r2SCAN meta-GGA predicts that the Σ5 (210)[001] symmetric tilt grain boundary in rock-salt TaC has a shortest C–C interatomic distance of 3.05 Å, a closest C-Ta approach of 2.06 Å and a shortest Ta–Ta interatomic distance of 3.06 Å. r2SCAN meta-GGA predicts that the C (diamond cubic) Σ17[1-10](223) STGB (remark: a lower structure may exist) has a minimum C-C distance of 1.46 Å. r2SCAN meta-GGA gives the (41-53) twin boundary in WC-type WC a minimum C-C distance of 1.50 Å, a minimum C–W interatomic distance of 2.03 Å and a minimum W-W distance of 2.49 Å.